Computed values

1. the reaction SiHCl3* → SiCl3* + H* on Si-terminated tetragonal WSi2(112) precovered with 12.9 O per nm², 1.24 nm² cell: r²SCAN+rVV10//rev-vdW-DF2 (remark: not checked against measurements; the surface itself rearranges; may include a further rebuilding of the surface) reaction energy for separately adsorbed reactants and products -0.47 eV